First-principles data

At the transition-state theory on PBEsol level, the Mo monomer on Ru(0001) with a quarter of the first-layer atoms replaced by Co (remark: not checked against measurements; the added element's arrangement is assumed) shows a rate constant k_hop(25 °C) per path, easiest direction of 94 s⁻¹, a rate constant k_hop(100 °C) per path, easiest direction of 12000 s⁻¹, a rate constant k_hop(250 °C) per path, easiest direction of 3.1e+06 s⁻¹ and a rate constant k_hop(400 °C) per path, easiest direction of 6.6e+07 s⁻¹.
According to transition-state theory on r²SCAN+rVV10 with PBEsol's prefactor, a single W atom adsorbed on Pd(111) (remark: this method missed its lab check on barriers; the slab's magnetism may be an artefact; only a scale, as the barrier is under 3 kT) has a rate constant k_hop(100 °C) per path, easiest direction of 1.7e+11 s⁻¹, a rate constant k_hop(250 °C) per path, easiest direction of 3.6e+11 s⁻¹ and a rate constant k_hop(400 °C) per path, easiest direction of 5.4e+11 s⁻¹.
At the transition-state theory on PBEsol with r²SCAN+rVV10's prefactor level, a single Mo adatom on Mo(110) with a 3:1 Mo:W mixed surface layer (remark: not checked against measurements; the added element's arrangement is assumed) shows a rate constant k_hop(25 °C) per path, easiest direction of 9.2 s⁻¹, a rate constant k_hop(100 °C) per path, easiest direction of 1700 s⁻¹, a rate constant k_hop(250 °C) per path, easiest direction of 680000 s⁻¹ and a rate constant k_hop(400 °C) per path, easiest direction of 1.9e+07 s⁻¹.
At the transition-state theory on PBEsol level, a single Ru adatom on Ti(0001) under 3% of biaxial tension (remark: not checked against measurements) shows a rate constant k_hop(25 °C) per path, easiest direction of 4.8e+06 s⁻¹, a rate constant k_hop(100 °C) per path, easiest direction of 6.7e+07 s⁻¹, a rate constant k_hop(250 °C) per path, easiest direction of 1.4e+09 s⁻¹ and a rate constant k_hop(400 °C) per path, easiest direction of 7.2e+09 s⁻¹.
At the transition-state theory on r²SCAN+rVV10 level, the Ru monomer on Cu(111) with a quarter of the first-layer atoms replaced by Pd (remark: not checked against measurements; the added element's arrangement is assumed) shows a rate constant k_hop(25 °C) per path, easiest direction of 3e+08 s⁻¹, a rate constant k_hop(100 °C) per path, easiest direction of 1.7e+09 s⁻¹, a rate constant k_hop(250 °C) per path, easiest direction of 1.2e+10 s⁻¹ and a rate constant k_hop(400 °C) per path, easiest direction of 3.5e+10 s⁻¹.
At the transition-state theory on RPBE level, a single N atom adsorbed on Co(0001) (remark: the same calculation in r2SCAN+rVV10 missed its lab check on barriers) shows a rate constant k_hop(25 °C) per path, easiest direction of 380000 s⁻¹, a rate constant k_hop(100 °C) per path, easiest direction of 1.2e+07 s⁻¹, a rate constant k_hop(250 °C) per path, easiest direction of 5.9e+08 s⁻¹ and a rate constant k_hop(400 °C) per path, easiest direction of 5.2e+09 s⁻¹.
According to transition-state theory on RPBE with r²SCAN+rVV10's prefactor, a single Cu adatom on W(110) under 3% of biaxial compression (remark: not checked against measurements) has a rate constant k_hop(25 °C) per path, easiest direction of 7.6e+07 s⁻¹, a rate constant k_hop(100 °C) per path, easiest direction of 5.1e+08 s⁻¹, a rate constant k_hop(250 °C) per path, easiest direction of 4.6e+09 s⁻¹ and a rate constant k_hop(400 °C) per path, easiest direction of 1.5e+10 s⁻¹.
At the transition-state theory on PBEsol level, a single Co adatom on 4H-SiC(0001), with one H on each top Si atom (remark: the same calculation in r2SCAN+rVV10 missed its lab check on barriers; the prefactor is assumed, and may be tenfold off) shows a rate constant k_hop(25 °C) per path, easiest direction of 0.0028 s⁻¹, a rate constant k_hop(100 °C) per path, easiest direction of 4.2 s⁻¹, a rate constant k_hop(250 °C) per path, easiest direction of 20000 s⁻¹ and a rate constant k_hop(400 °C) per path, easiest direction of 2.2e+06 s⁻¹.
According to transition-state theory on rev-vdW-DF2, a single N adatom on bare TiN(111), ending in Ti (remark: the same calculation in r2SCAN+rVV10 missed its lab check on barriers; the program warned about an electronic state) has a rate constant k_hop(25 °C) per path, easiest direction of 0.13 s⁻¹, a rate constant k_hop(100 °C) per path, easiest direction of 79 s⁻¹, a rate constant k_hop(250 °C) per path, easiest direction of 120000 s⁻¹ and a rate constant k_hop(400 °C) per path, easiest direction of 6.8e+06 s⁻¹.
At the transition-state theory on r²SCAN+rVV10 level, Mo/Mo(1 ML)/Ta(110) with the overlayer pseudomorphic, single adatom (remark: not checked against measurements; the added element's arrangement is assumed) shows a rate constant k_hop(25 °C) per path, easiest direction of 6.5 s⁻¹, a rate constant k_hop(100 °C) per path, easiest direction of 1200 s⁻¹, a rate constant k_hop(250 °C) per path, easiest direction of 490000 s⁻¹ and a rate constant k_hop(400 °C) per path, easiest direction of 1.4e+07 s⁻¹.
According to transition-state theory on r²SCAN+rVV10, isolated Ru(ads) on biaxially strained Ir(111) (ε = −1.5%, compressive) (remark: not checked against measurements) has a rate constant k_hop(25 °C) per path, easiest direction of 6e+08 s⁻¹, a rate constant k_hop(100 °C) per path, easiest direction of 3.1e+09 s⁻¹, a rate constant k_hop(250 °C) per path, easiest direction of 2e+10 s⁻¹ and a rate constant k_hop(400 °C) per path, easiest direction of 5.7e+10 s⁻¹.
According to transition-state theory on HSE06//r²SCAN+rVV10 with r²SCAN+rVV10's prefactor, a lone germanium adatom on monolayer MoS2 (remark: the same calculation in r2SCAN+rVV10 missed its lab check on barriers; functionals disagree on its spin) has a rate constant k_hop(25 °C) per path, easiest direction of 9.1e+07 s⁻¹, a rate constant k_hop(100 °C) per path, easiest direction of 5.4e+08 s⁻¹, a rate constant k_hop(250 °C) per path, easiest direction of 4.1e+09 s⁻¹ and a rate constant k_hop(400 °C) per path, easiest direction of 1.3e+10 s⁻¹.
According to transition-state theory on HSE06//r²SCAN+rVV10 with r²SCAN+rVV10's prefactor, a single Ni adatom on clean AlN(10-10) (remark: the same calculation in r2SCAN+rVV10 missed its lab check on barriers; assumes that the spin changes freely along the path; functionals disagree on its spin) has a rate constant k_hop(25 °C) per path, easiest direction of 3.3e+07 s⁻¹, a rate constant k_hop(100 °C) per path, easiest direction of 3.5e+08 s⁻¹, a rate constant k_hop(250 °C) per path, easiest direction of 5.1e+09 s⁻¹ and a rate constant k_hop(400 °C) per path, easiest direction of 2.2e+10 s⁻¹.
According to transition-state theory on rev-vdW-DF2, a single F adatom on bare Si(100), with buckled dimers (p(2×2)) (remark: the same calculation in r2SCAN+rVV10 missed its lab check on barriers; the prefactor is assumed, and may be tenfold off) has a rate constant k_hop(25 °C) per path, easiest direction of 3.6e-15 s⁻¹, a rate constant k_hop(100 °C) per path, easiest direction of 1.4e-09 s⁻¹, a rate constant k_hop(250 °C) per path, easiest direction of 0.0033 s⁻¹ and a rate constant k_hop(400 °C) per path, easiest direction of 12 s⁻¹.
According to transition-state theory on r²SCAN+rVV10 with PBEsol's prefactor, a single Rh adatom on Rh(111) with a 3:1 Rh:Cu mixed surface layer (remark: not checked against measurements; the slab's magnetism may be an artefact; the added element's arrangement is assumed) has a rate constant k_hop(25 °C) per path, easiest direction of 2e+09 s⁻¹, a rate constant k_hop(100 °C) per path, easiest direction of 8e+09 s⁻¹, a rate constant k_hop(250 °C) per path, easiest direction of 3.9e+10 s⁻¹ and a rate constant k_hop(400 °C) per path, easiest direction of 9.5e+10 s⁻¹.
At the transition-state theory on r²SCAN+rVV10 level, a single Co adatom on monolayer h-BN (remark: this method missed its lab check on barriers; only a scale, as the barrier is under 3 kT) shows a rate constant k_hop(250 °C) per path, easiest direction of 2e+11 s⁻¹ and a rate constant k_hop(400 °C) per path, easiest direction of 3.9e+11 s⁻¹.